Computed values

The band of the O-H stretch of weakly hydrogen-bonded OH bonded to Hf and Si (one mode per cell) at the reacting site before the step O-H* + (O)2HfCl2* → (O)3HfCl* + HCl (earlier: HfCl4 binds at O-H and loses Cl as HCl, then the grafted group loses Cl as HCl to another O-H) on amorphous SiO2 with 4.1 OH per nm² (1.5 nm² cell) was studied in r2SCAN+rVV10 (remark: such values missed their lab check in r2SCAN+rVV10; one small patch, and a learned potential made the glass; rough for a hydrogen-bonded group), where its anharmonic wavenumber (Morse estimate) equals 3447 cm-1.